First-principles data

GaCdTlF6 [Imma] was studied in r²SCAN, where its thallium electric field gradient (V_zz) equals -2.54 ×10²¹ V/m², its η_Q(Tl) equals 0.48, its cadmium electric field gradient (V_zz) equals 11.9 ×10²¹ V/m², its η_Q(Cd) equals 0.89, its gallium electric field gradient (V_zz) equals 5.43 ×10²¹ V/m² and its η_Q(Ga) equals 0.04.
ordered In0.375Ga0.625 [P4/mmm] was studied in r²SCAN, where its partial DOS of In 5s states at E_F per eV and In atom equals 0.14, its partial DOS of In 5p states at E_F per eV and In atom equals 0.29, its partial DOS of Ga 4s states at E_F per eV and Ga atom equals 0.13 and its partial DOS of Ga 4p states at E_F per eV and Ga atom equals 0.28.
SnGe [P63mc] was studied in r²SCAN, where its ε_2^inter(0.5 eV) equals 2.7, its ε_2^inter(0.75 eV) equals 3.0, its ε_2^inter(1 eV) equals 3.1, its ε_2^inter(1.25 eV) equals 3.5, its ε_2^inter(1.5 eV) equals 7.6 and its ε_2^inter(2 eV) equals 11.
BaPdGe [P213] was studied in r²SCAN, where its barium electric field gradient (V_zz) equals -4.64 ×10²¹ V/m², its η_Q(Ba) equals 0.00, its modulus of the barium nuclear quadrupole coupling e²Qq/h equals 26.5 MHz, its highest NQR transition frequency for Ba equals 13.2 MHz, its palladium electric field gradient (V_zz) equals 10.4 ×10²¹ V/m² and its η_Q(Pd) equals 0.00.
UTl2Cl5F [Cm] was studied in r²SCAN+rVV10, where its Tl 6s orbital occupancy per atom equals 2.0, its band center ε_6s − E_VBM of occupied Tl states equals -4.70 eV, its Tl 6p orbital occupancy per atom equals 0.5, its band center ε_6p − E_VBM of occupied Tl states equals -3.95 eV, its U 6d orbital occupancy per atom equals 1.6 and its band center ε_6d − E_VBM of occupied U states equals -4.68 eV.
NaMg2IO6 [Pnnm] was studied in r²SCAN shifted to the HSE06 gap, where its photon energy at which the direct absorption coefficient reaches 1 μm⁻¹ equals 5.33 eV, its theoretical absorption onset relative to the band gap equals 0.86 eV, its photon energy at which the direct absorption coefficient reaches 10 μm⁻¹ equals 5.60 eV, its direct absorption coefficient at 589 nm equals 0.00 per μm and its limiting efficiency of a 0.5-micrometre-thick solar cell based on the direct absorption spectrum equals 0.0 %.
SrMg3Pt2 [C2/m] was studied in r²SCAN, where its Fermi-level density of states equals 0.38 per eV per atom.
Within r²SCAN, ZnZr6O [P-1] is found to have a modulus of the oxygen nuclear quadrupole coupling e²Qq/h of 0.972 MHz and a highest NQR transition frequency for O of 0.263 MHz.